{"compound": "lateral Mo diffusion within the coincidence-lattice interface of Ir(111) on Ti-terminated TiN(111)", "system": "coincidence-site match of 16:13 surface cells, θ = 13.9°, TiN strain 0.8%, 0.8%", "method": "r²SCAN", "remark": "this method missed its lab check; an idealized interface; metastable, as the host can rebuild around the defect", "migration barrier of the pair of substitutional Mo and a vacancy on Ir sites (along [-101]) [eV]": 2.91, "migration barrier of the pair of substitutional Mo and a vacancy on Ir sites (along [1-21]) [eV]": 2.91}